Computed values

1. TiHf2Ga (#123): r2SCAN+SOC theoretical band gap 0.00 eV
2. Ba2OTe (P4/nmm): HSE06 hybrid DFT theoretical band gap 2.66 eV; vs experiment: optical gap 3.0 eV (approximate value)
3. VRu2 (Immm), +0.8% biaxial strain in the (100) plane: DFT (PBEsol) theoretical band gap 0.00 eV
4. CdInPS (#160), under uniaxial strain of -1.2% in the [0001] direction: PBEsol0 theoretical band gap 2.13 eV